Simulation summary

acetic acid adsorbed on amorphous SiO2 with 4.1 OH per nm², coverage 0.69 per nm², intact by rev-vdW-DF2//r2SCAN+rVV10 (remark: the same calculation in r2SCAN+rVV10 missed its lab check; one small patch, and a learned potential made the glass; the surface is metastable, as it has a lower form) → E_ads (negative for stable adsorption) -1.05 eV